VCu2LiS3Se (Cm) / HSE / energy of formation -0.87 eV/atom
LiMoOsGa (F-43m) / PET-MAD-S 1.6 (machine-learned potential) / volume 13.8 Å³/atom
Al2Cu2SO3 (Cm) / SevenNet-0 (machine-learned potential) (remark: without LO-TO splitting) / top optical phonon 584 cm-1
epsilon-Ni3N / v2-sregTM / density of states within about 0.2 eV of the Fermi level 0.598 states/eV per atom
wurtzite Si0.5Ge0.5 / RS-DDH / theoretical band gap 0.87 eV; vs experimental value: Si0.5Ge0.5 (alloy, amorphous): optical gap = 1.45 eV (film, hydrogenated a-Si,Ge:H, about 50 at.% Ge, glow discharge, Tauc plot)
AlGaBAs3 (P3m1), biaxially strained by -3% in the (0001) plane / SCAN / theoretical smallest direct gap 0.763 eV
NbTlO3 (R3m) / HSE / theoretical smallest direct gap 2.746 eV
Sb3Al2N5 (I-4m2), in the In3Al2N5 lattice / GGA-PBEsol / density of states within about 0.2 eV of the Fermi level 0.353 states/eV per atom